Computed values

O_N in the TiN(001)/a-ZrO2/TiN(001) stack, 4.2 Å inside the electrode from interface 1, at a site bonded to 6 Ti, 8.6×10¹³ per cm² by HSE06 hybrid DFT (remark: one site in one model; the oxide holds a little charge at the Fermi level; only its sign was checked against measurements) => shift of the electron barrier (positive if the effective work function rises) -0.04 eV
La in place of Si in the a-SiO2 stack between Mo(110) electrodes, with an added 1.8 O/nm², 3.9 Å from the electrode's outer plane at interface 1, in the amorphous SiO2, at a site bonded to 4 O, 8.9×10¹³ per cm² by LAK (remark: one site in one model; the defect moves or rebonds away from this site; includes a wider rearrangement of the stack; only its sign was checked against measurements) => shift of the electron barrier (positive if the effective work function rises) 0.52 eV